DFT results

PtAlSi [F-43m, cubic] | GGA-PBEsol (remark: doubtful: two programs disagree under PBEsol) | intrinsic resistivity at 300 K 10 micro-ohm cm
BeHgS2 [Cm], +1.5% biaxial strain in the (001) plane, other dimensions held | PET-OMat-S (machine-learned potential) | total energy per atom referenced to zero strain 3.867 meV atom⁻¹ | mean in-plane stress σ∥ (positive = tensile) 2.035 GPa
Cs4ZnAs2 [R-3m, rhombohedral] | r²SCAN | direction-averaged hole mass mh (harmonic mean) 1.278 m_0
MnNi5Sn2N2 [I4/mmm, tetragonal] | SevenNet-l3i5 (machine-learned potential) | bulk modulus B0 156 GPa
ordered Mg0.25Cd0.25Zn0.5S [I-4, tetragonal] | r2SCAN+D3(BJ) | formation energy -1.1 eV/atom
fluorite-type SrCl2 [Fm-3m], -1.6% uniaxial strain along [110] | MACE-MPA-0+D3(BJ) (machine-learned potential) | total energy per atom referenced to zero strain 0.742 meV atom⁻¹ | uniaxial stress σ (positive in tension) -0.525 GPa
PdSnBi2 [Cmmm, orthorhombic], constrained to the PdSnSb2 lattice | DFT-LDA | lowest ω_opt(Γ) (< 0 if imaginary) 37.24 1/cm
BN [P-6m2, hexagonal], -4.5% uniaxial deformation along [1-100], cell otherwise fixed | rVV10 | lowest ω_opt(Γ) (< 0 if imaginary) 38.66 1/cm
Ti2Pt2GeSi [R3m] | DFT-LDA | bulk modulus B0 183 GPa
BaZrF6 [Cmme] | evGW@r2SCAN | calculated electronic band gap 12.0 eV
HfSn3SSe7 [P3m1, trigonal], +2.4% biaxial (0001) strain at constant perpendicular cell length | DFT-LDA | total energy per atom referenced to zero strain 11.54 meV atom⁻¹ | mean in-plane stress σ∥ (positive = tensile) 3.206 GPa
PtAg3 [Pm-3m, cubic] | vdW-DF2 (remark: without LO-TO splitting) | highest optical phonon frequency at Γ 141 1/cm